DFT results

the gas-phase abstraction Ru(CH2CHCHCH2)(PhEt) + O → Ru(cyclo[C(CH2CH2)CHCHCHCHCH])(CH2CHCHCH2) + OH, PhEt: ethylbenzene
functional: PW6B95-D3(BJ)//ωB97X-D3(BJ) (ωB97X-V for some structures)
remark: the same calculation in ωB97M-V missed its lab check on activation energies; the saddle lies below the separated products
ΔH‡(298 K) relative to separated reactants on the triplet surface: -104.7 kJ mol⁻¹

gas-phase abstraction Co(EtCp)2 + CH3 → Co(cyclo[C(CH2CH2)CHCHCHCH])(EtCp) + CH4
functional: r2SCAN-D4//ωB97X-D3(BJ)
remark: the same calculation in ωB97M-V missed its lab check on activation energies
ΔH‡(298 K) relative to separated reactants on the triplet surface: 37.2 kJ mol⁻¹

ligand redistribution MoBr₄(g) + SiH₂I₂(g) → MoBr₃I(g) + SiH₂BrI(g)
functional: PW6B95-D3(BJ)//ωB97X-D3(BJ)
remark: not checked against measurements
ΔH‡(298 K) relative to separated reactants on the triplet surface: 53.3 kJ mol⁻¹

protolytic elimination of HCl from MoOCl₄ + CH₃SH to form MoO(CH₃S)Cl₃ in the gas phase
functional: PBE0-D3(BJ)//ωB97X-D3(BJ)
remark: the same calculation in ωB97M-V missed its lab check on activation energies
enthalpy of the singlet transition state relative to the separated reactants at 298 K: -2.6 kJ mol⁻¹

the gas-phase protolysis SnH(CH3)3 + H2 → SnH2(CH3)2 + CH4
functional: PBE0-D3(BJ)//ωB97X-D3(BJ)
remark: the same calculation in ωB97M-V missed its lab check on activation energies
enthalpy of the singlet transition state relative to the separated reactants at 298 K: 253.3 kJ mol⁻¹

gas-phase protolysis Pt(CH3)CpI2 + HI → PtCpI3 + CH4
functional: PW6B95-D3(BJ)//ωB97X-D3(BJ)
remark: the same calculation in ωB97M-V missed its lab check on activation energies
enthalpy of the singlet transition state relative to the separated reactants at 298 K: 130.1 kJ mol⁻¹

the gas-phase protolysis NiCl2 + HN(CH3)2 → Ni(N(CH3)2)Cl + HCl
functional: PBE0-D3(BJ)//ωB97X-D3(BJ)
remark: the same calculation in ωB97M-V missed its lab check on activation energies; the saddle lies below the separated products
ΔH‡(298 K) relative to separated reactants on the triplet surface: 37.2 kJ mol⁻¹

ligand redistribution BBr₃(g) + GeH₄(g) → BHBr₂(g) + GeH₃Br(g)
functional: ωB97M-V//ωB97X-D3(BJ)
remark: not checked against measurements
enthalpy of the singlet transition state relative to the separated reactants at 298 K: 86.6 kJ mol⁻¹